- Na<sub>3</sub>AlP<sub>2</sub> (space group Ibam): r2SCAN meta-GGA large-polaron binding energy for holes 96 meV, Fröhlich binding energy for electrons 46 meV
- AgTeO<sub>4</sub> (space group P2<sub>1</sub>/c), T/K = 300: r2SCAN meta-GGA median v<sub>g</sub> (heat carriers, lowest-κ direction) 1.7 km s⁻¹, median relaxation time of heat-carrying phonons along the lowest-κ direction 20 ps
- barium tritelluride (space group P-42<sub>1</sub>m): r2SCAN meta-GGA ordinary refractive index 3.251, refractive index for polarisation parallel to the c-axis 3.554
- TbH<sub>2</sub>Br (space group R-3m), T/K = 300: r²SCAN+rVV10 third-order anharmonic force in classically sampled thermal configurations as a percent of the harmonic force 19, percentage contribution of four-phonon processes to the scattering of heat-carrying phonons 6, percentage of lattice thermal conductivity from wave-like tunnelling 1
- Tl<sub>2</sub>CdSnTe<sub>4</sub> (space group I-42m): r²SCAN+SOC (remark: The undoped crystal's own electrons and holes change the coefficient by 10 μV/K or more up to 10¹⁸ per cm³ at 600 K and up to 10¹⁹ at 900 K, and the second set's often at heavier doping and lower temperature too. Those values, of which some even have their sign reversed, hang on the gap, and on giving electrons and holes the same relaxation time. r2SCAN usually makes a gap too narrow. HSE06 gives these bands a gap of 0.68 eV) σ/τ at zero doping and T = 300 K 0.00017 ×10¹⁸ per Ω m s, σ/τ at zero doping and T = 600 K 0.051 ×10¹⁸ per Ω m s, σ/τ at zero doping and T = 900 K 0.43 ×10¹⁸ per Ω m s
- chromium heminitride (space group P-31m): r2SCAN meta-GGA square root of the per-axis mean-square displacement (MSD) of Cr at 0 K 0.039 Å, square root of the per-axis mean-square displacement (MSD) of N at 0 K 0.051 Å
- Lu6Si4O17 (space group P2/c): r2SCAN meta-GGA ε<sub>s</sub> 10
- Cs<sub>6</sub>OCl<sub>4</sub> (space group R-3c): r²SCAN+rVV10 phonon cutoff frequency 263 cm⁻¹, highest LO phonon frequency at Γ 263 cm⁻¹, average phonon wavenumber 92 cm⁻¹, Debye temperature from the first moment of the phonon density of states 176 K, largest frequency gap in the phonon band structure 45 cm⁻¹, zero-point vibrational energy 17.1 meV per atom